Computed values

Q: What does ωB97M-V/SMD//B3LYP-D4 with no outer waters give for [Mg(C4H3O6)(H2O)4]⁻ in aqueous solution (octahedral, singlet, ligand bound by 1 alcohol O and 1 alcohol OH, protonated at coordinated alcohol O; ligand, in any protonation state: L-tartrate)?
A: The WBI(Mg–O_alcohol) is 0.13, the Wiberg bond order between Mg and the ligand's alcohol OH is 0.08 and the magnesium–water Wiberg bond order (WBO) is 0.09.